crystal, case, method, Si–Si(leaving group) distance [Å], abs(ν_imag) [cm^-1]
second transition state in the aqueous cleavage of the Si-Si bond of SiHF2-SiH3 (a cluster model of silicon) by water (helped by H3PO4), "3 further explicit waters, etchant at 1 mol/L, associative path; at this point: Si-Si breaks and H transfer", B3LYP-D4/C-PCM, 2.933, 154